Simulation summary

Mo3TiC4 (10-10) (space group P-3m1, No. 164); r²SCAN; work function 4.01 eV
V4ZnSi7 (space group C2/c), (22-1) surface; r²SCAN; work function 4.53 eV
LaCuSi (space group P63/mmc), (10-13) surface; r²SCAN; work function 3.01 eV
Bi2Ru (010) (space group Pnnm, No. 58); r2SCAN+rVV10; work function 4.43 eV
Tm5Ru2 (space group C2/c), (111) surface; r²SCAN; work function 2.83 eV
Pd3Hf5 (0001) (space group P63/mcm, No. 193); r²SCAN; work function 3.63 eV
InLa2Ge2 (301) (space group P4/mbm, No. 127); r²SCAN; work function 3.32 eV
PdMg2Ba (112) (space group Cmcm, No. 63); r²SCAN; work function 2.83 eV
Co8Nb5Ti3Li3Si8 (100) (space group Amm2, No. 38), non-spin-polarized; r²SCAN; work function 3.94 eV
Zn3Cu16Zr5 (100) (space group P-43m, No. 215); r²SCAN; work function 4.46 eV
Zr5Sc5N4 (10-12) (space group P-3m1, No. 164); PBEsol; work function 3.37 eV
Ru2LaSi2 (001) (space group I4/mmm, No. 139); r²SCAN; work function 2.00 eV
TiZrN2 (10-14) (space group R-3m, No. 166); PBEsol; work function 2.59 eV
In3Ni2Sr (10-10) (space group P6/mmm, No. 191), non-spin-polarized; r²SCAN; work function 3.96 eV
Ti2CO (0001) (space group R-3m, No. 166); r²SCAN; work function 4.64 eV
TaUN3 (100) (space group Pnma, No. 62); r²SCAN; work function 3.96 eV